PET-OMat-S (machine-learned potential) gives LaYSeS in R3m a lowest zone-center optical phonon frequency (negative if imaginary) of 113.3 1/cm.
When UPS (P4/nmm) is measured, the ordered moment is 1.6 μB (ZrSiS type, for U). vdW-DF-cx+SOC predicts that UPS in P4/nmm has an average DOS within approximately ±0.4 eV of the Fermi level of 1.397 states/eV per atom, a maximum atom-resolved spin moment of 1.190 μB and a max. abs. orbital moment on a single atom of 1.569 μB.
MS1 gives vanadium on the Si site (site 5 of 5) in triclinic CaSi2O5 (1 in every 8 substituted) (remark: doubtful: it includes the strain energy of another functional's geometry) a substitution energy E_sub of 1.74 eV.
revTPSS gives In2Sb4O8BrCl in I4/mmm a formation energy per atom of -1.40 eV per atom.
HSEsol gives the (110) surface of Mn2Ni4Zn3 in C2/m (9.9 Å film) an average DOS within approximately ±0.2 eV of the Fermi level of 0.298 states/eV per atom, a spin polarisation of the electronic states near the Fermi level of -17.34 % and a maximum atom-resolved spin moment of 4.250 μB.
r2SCAN gives a Hf2Si(10-10) slab in P-62m (d_slab = 12.5 Å) a surface formation energy of 2.27 J m⁻².
HSE06 predicts that Mo on the Pt site in CaF2-type Al2Pt (1 in every 16 substituted) has a substitution energy E_sub of 4.97 eV.
PBEsol+DMFT gives BaFeRhAs2 in I-4m2 a max. long-lived d moment (PM state) of 0.475 μB, a maximum short-time (τ = 0) d-shell moment of 1.888 μB and a quasiparticle mass renormalisation of 1.358.